[r2SCAN] Sr2NiAgAs2 (P-6m2): avg. Bader vol. (Sr) = 19.2 Å3, avg. Bader vol. (Ni) = 19.7 Å3, avg. Bader vol. (Ag) = 23.3 Å3, avg. Bader vol. (As) = 29.5 Å3
[r2SCAN+rVV10] Cs4NiP2S8 (P-1): avg. Bader vol. (Cs) = 37.9 Å3, avg. Bader vol. (Ni) = 13.8 Å3, avg. Bader vol. (P) = 10.2 Å3, avg. Bader vol. (S) = 32.3 Å3
[r2SCAN+rVV10] ZrMo2O8 (P-3m1): avg. Bader vol. (Zr) = 10.2 Å3, avg. Bader vol. (Mo) = 10.9 Å3, avg. Bader vol. (O) = 17.0 Å3
[r2SCAN] Sr2Au7In2 (C2/m): avg. Bader vol. (Sr) = 18.7 Å3, avg. Bader vol. (Au) = 24.4 Å3, avg. Bader vol. (In) = 21.8 Å3
[r2SCAN] Au11Bi3 (Immm): avg. Bader vol. (Au) = 20.1 Å3, avg. Bader vol. (Bi) = 22.6 Å3
[r2SCAN+U+rVV10] In3CrCl6 (R-3c): avg. Bader vol. (In) = 29.0 Å3, avg. Bader vol. (Cr) = 9.2 Å3, avg. Bader vol. (Cl) = 29.4 Å3
[r2SCAN] ordered Mg0.25Zn0.75Ni (P4/mmm): avg. Bader vol. (Mg) = 5.0 Å3, avg. Bader vol. (Ni) = 13.7 Å3, avg. Bader vol. (Zn) = 12.0 Å3
[r2SCAN] Sc2ZrZn3 (P4/mmm): avg. Bader vol. (Sc) = 12.2 Å3, avg. Bader vol. (Zr) = 17.3 Å3, avg. Bader vol. (Zn) = 22.9 Å3
[r2SCAN] GdIr4B4 (P42/n): avg. Bader vol. (Gd) = 16.4 Å3, avg. Bader vol. (Ir) = 17.6 Å3, avg. Bader vol. (B) = 7.1 Å3
[r2SCAN] Zr2Ir6B (P4/mmm): avg. Bader vol. (Zr) = 11.5 Å3, avg. Bader vol. (Ir) = 17.4 Å3, avg. Bader vol. (B) = 5.1 Å3
[r2SCAN] Ca2ScRhO6 (P21/c): avg. Bader vol. (Ca) = 11.5 Å3, avg. Bader vol. (Sc) = 8.1 Å3, avg. Bader vol. (Rh) = 10.0 Å3, avg. Bader vol. (O) = 12.8 Å3
[r2SCAN] Y3Rh9Ga3Si2 (P-62m): avg. Bader vol. (Y) = 13.6 Å3, avg. Bader vol. (Rh) = 18.6 Å3, avg. Bader vol. (Ga) = 12.8 Å3, avg. Bader vol. (Si) = 10.0 Å3
[r2SCAN] Y8P4S3 (C2/m): avg. Bader vol. (Y) = 17.9 Å3, avg. Bader vol. (P) = 30.6 Å3, avg. Bader vol. (S) = 28.0 Å3
[r2SCAN] RhP3O9 (P-1): avg. Bader vol. (Rh) = 11.7 Å3, avg. Bader vol. (P) = 2.9 Å3, avg. Bader vol. (O) = 15.7 Å3
[r2SCAN] Ti2Ni3CuAl2 (P3m1): avg. Bader vol. (Ti) = 10.2 Å3, avg. Bader vol. (Ni) = 18.1 Å3, avg. Bader vol. (Cu) = 16.9 Å3, avg. Bader vol. (Al) = 7.2 Å3
[r2SCAN] MgPd4Pt4 (I4/mmm): avg. Bader vol. (Mg) = 5.1 Å3, avg. Bader vol. (Pd) = 15.6 Å3, avg. Bader vol. (Pt) = 17.1 Å3
[r2SCAN] IrPt2Zn4 (Cmmm): avg. Bader vol. (Ir) = 20.4 Å3, avg. Bader vol. (Pt) = 19.2 Å3, avg. Bader vol. (Zn) = 11.9 Å3
[r2SCAN] Sr3Ce2PaN6 (C2/m): avg. Bader vol. (Sr) = 17.7 Å3, avg. Bader vol. (Ce) = 17.8 Å3, avg. Bader vol. (Pa) = 17.1 Å3, avg. Bader vol. (N) = 16.9 Å3
[r2SCAN] Lu3Cu4Si4 (Immm): avg. Bader vol. (Lu) = 14.0 Å3, avg. Bader vol. (Cu) = 13.9 Å3, avg. Bader vol. (Si) = 19.1 Å3
[r2SCAN] Sc7Rh2S2 (Imm2): avg. Bader vol. (Sc) = 13.1 Å3, avg. Bader vol. (Rh) = 34.2 Å3, avg. Bader vol. (S) = 25.8 Å3
[r2SCAN] TaNi6In (P4/mmm): avg. Bader vol. (Ta) = 12.3 Å3, avg. Bader vol. (Ni) = 11.9 Å3, avg. Bader vol. (In) = 14.2 Å3
[r2SCAN+rVV10] ordered Cs0.5Na0.5HgI3 (R-3): avg. Bader vol. (Cs) = 40.1 Å3, avg. Bader vol. (Na) = 9.9 Å3, avg. Bader vol. (Hg) = 29.5 Å3, avg. Bader vol. (I) = 52.0 Å3
[r2SCAN] WNi3 (Pmmn): avg. Bader vol. (W) = 13.4 Å3, avg. Bader vol. (Ni) = 10.9 Å3
[r2SCAN] TbBe13 (Fm-3c): avg. Bader vol. (Tb) = 16.1 Å3, avg. Bader vol. (Be) = 9.0 Å3
[r2SCAN+U] GdCo2CmO6 (Pmc2_1): avg. Bader vol. (Gd) = 13.5 Å3, avg. Bader vol. (Co) = 7.2 Å3, average Bader volume of Cm = 15.6 Å3, avg. Bader vol. (O) = 10.7 Å3
[r2SCAN] CrNi4Zn3 (P4/mmm): avg. Bader vol. (Cr) = 10.7 Å3, avg. Bader vol. (Ni) = 12.2 Å3, avg. Bader vol. (Zn) = 11.1 Å3
[r2SCAN+rVV10] struvite-type TlMgPO4·6H2O: avg. Bader vol. (Tl) = 32.8 Å3, avg. Bader vol. (Mg) = 4.6 Å3, avg. Bader vol. (H) = 1.5 Å3, avg. Bader vol. (P) = 2.8 Å3, avg. Bader vol. (O) = 17.0 Å3
[r2SCAN+rVV10] 1T-Gd2CCl2 (P-3m1): avg. Bader vol. (Gd) = 16.4 Å3, avg. Bader vol. (C) = 19.8 Å3, avg. Bader vol. (Cl) = 29.7 Å3
[r2SCAN] NiIr4 (R-3m): avg. Bader vol. (Ni) = 10.3 Å3, avg. Bader vol. (Ir) = 14.4 Å3
[r2SCAN] AgAu3ZnGa (P21/m): avg. Bader vol. (Ag) = 16.3 Å3, avg. Bader vol. (Au) = 19.7 Å3, avg. Bader vol. (Zn) = 12.1 Å3, avg. Bader vol. (Ga) = 13.3 Å3
[r2SCAN] Ba2Au7Sb (P-4m2): avg. Bader vol. (Ba) = 25.9 Å3, avg. Bader vol. (Au) = 24.4 Å3, avg. Bader vol. (Sb) = 25.5 Å3
[r2SCAN+rVV10] Cs2HgUCl6 (P2_1/m): avg. Bader vol. (Cs) = 38.7 Å3, avg. Bader vol. (Hg) = 43.8 Å3, avg. Bader vol. (U) = 18.7 Å3, avg. Bader vol. (Cl) = 33.0 Å3